DFT results

## C8H24F6N2Tc (R-3)
r²SCAN+rVV10 results
electrons per atom (filled shells, C 2p): 3.1
band centre from the valence band top (filled shells, C 2p): -5.45 eV
electrons per atom (filled shells, F 2p): 5.6
band centre from the valence band top (filled shells, F 2p): -3.93 eV

## CuLi2NaS2 (Ibam)
r2SCAN meta-GGA results
nearest neighbours (Cu–S): 2.17 Å
nearest neighbours (Li–S): 2.41 Å
nearest neighbours (Na–S): 2.73 Å